Calculations on the gas-phase dissociative ionization e⁻ + AlF2I → AlF2 + I⁺ + 2 e⁻ with r2SCAN-D4//ωB97X-D3(BJ) (remark: not checked against measurements) yield a thermochemical threshold at 0 K of 13.79 eV.
Calculations on the gas-phase dissociative ionization e⁻ + WCp(CO)2 → W(CO)2 + Cp⁺ + 2 e⁻ with PBE0-D3(BJ)//ωB97X-D3(BJ) (remark: not checked against measurements; a ground state's spin is unsure) yield a thermochemical threshold at 0 K of 13.07 eV.
With r2SCAN-D4//ωB97X-D3(BJ), we obtain for the ZrCl(NH₂)₂⁺ + NH₂ + 2e⁻ channel in electron ionization of gas-phase ZrCl(NH₂)₃ (remark: not checked against measurements) a thermochemical threshold at 0 K of 10.47 eV.
Calculations on the gas-phase dissociative ionization e⁻ + hfac → CF3CCHC(O)CF3⁺ (rearranged) + O + 2 e⁻ (parent molecule: the neutral radical of the hexafluoroacetylacetonato ligand) with r2SCAN-D4//ωB97X-D3(BJ) (remark: not checked against measurements) yield a thermochemical threshold at 0 K of 13.74 eV.
Calculations on dissociative electron ionisation of an isolated IrF₃Cl molecule into IrF₃⁺, atomic chlorine and 2 outgoing electrons with r2SCAN-D4//ωB97X-D3(BJ) (remark: not checked against measurements; includes a large, rough spin-orbit shift; a ground state's spin is unsure) yield a thermochemical threshold at 0 K of 13.98 eV.
Calculations on the gas-phase dissociative electron attachment e⁻ + ScCl3(C2H4) → ScCl2(C2H4) + Cl⁻ with ωB97M-V//ωB97X-D3(BJ) (remark: not checked against measurements) yield a thermochemical threshold at 0 K of 0.93 eV.
Calculations on the reaction Al(OH)₂(g) + e⁻ → Al(OH)⁺(g) + OH⁻(g) + e⁻ with CCSD(T)//ωB97X-D3(BJ) (remark: not checked against measurements) yield a thermochemical threshold at 0 K of 10.55 eV.
Calculations on formation of the OH⁺ fragment ion via e⁻ + Rh(OH) → Rh + OH⁺ + 2e⁻ in the gas phase with PBE0-D3(BJ)//ωB97X-D3(BJ) (remark: not checked against measurements; a ground state's spin is unsure; an atom's spin-orbit lowering may be too small) yield a thermochemical threshold at 0 K of 15.87 eV.